Calculated properties

We ran r2SCAN molecular dynamics on the N PKA in disilicon dinitride oxide (sinoite phase, lattice parameters c < b < a, knock-on atom bound to 3 Si, supercell of 200 atoms at 0 K, launched roughly 3° off the stretching direction of one of its bonds, 60° from head-on toward a bonded neighbour, 14° from the c axis, N atom 2.5 Å ahead and 1.1 Å off the launch line) (remark: this method missed its lab check in oxides) and found that its threshold displacement energy for any permanent damage is 15.0 eV and its TDE for Frenkel pair production (PKA or any other atom) is 15.0 eV.